{"formula": "hydrogenated amorphous silicon (a-Si:H) containing 10% hydrogen (H12Si108 supercell)", "case": "reaction Si-Si + HBr → Si-Br + H-Si of one molecule with one Si-Si bond, selected typical bond: 2.35 Å, target Si coordination: 4 Si, leaving Si coordination: 4 Si, angles to the bond at the leaving atom: 98°, 100°, 102°", "xc": "r2SCAN+rVV10", "remark": "a learned potential made the glass; some cells of the glass have a lower form; the molecule splits at another bond first", "ZPE-corrected minus uncorrected reaction energy (both measured from the free gas and the empty glass) [eV]": 0.07}
{"formula": "low-cristobalite SiO2(101) carrying 4.9 single (Q³) SiOH groups per 100 Å²", "case": "reaction O-SiHCl2* + OH → O-SiCl2* + H2O (hydrogen abstraction by a radical; following O-H* + SiHCl3 → O-SiHCl2* + HCl; the grafted Si is bonded to one O of the surface), 1.63 nm² supercell", "xc": "r2SCAN+rVV10", "ZPE contribution to ΔE_rxn (separated products relative to separated reactants) [eV]": 0.09}
{"formula": "hydroxylated α-Al2O3(0001), with 15.3 bridging OH per nm²", "case": "reaction O-H* + Al(acac)3 → O-Al(acac)2* + Hacac (first ligand exchange), 1.37 nm² supercell", "xc": "r2SCAN+rVV10", "remark": "other bonds change too", "ZPE contribution to ΔE_rxn (separated products relative to separated reactants) [eV]": -0.03}
{"formula": "hydroxylated anatase-phase TiO2 (001), terminal OH site density 4.7 per nm²", "case": "reaction O-H* + (O)2Ti(NMe2)2* → (O)3Ti(NMe2)* + HNMe2 (later ligand exchange; following O-H* + Ti(NMe2)4 → O-Ti(NMe2)3* + HNMe2 and then O-H* + O-Ti(NMe2)3* → (O)2Ti(NMe2)2* + HNMe2; the grafted Ti is bonded to two O of the surface), 1.28 nm² surface cell", "xc": "r2SCAN+rVV10", "remark": "other bonds change too; the proton has already passed before the step; the starting fragment isn't quite the equation's", "zero-point vibrational energy (ZPVE) correction to the reaction energy for forming the separated products [eV]": -0.08}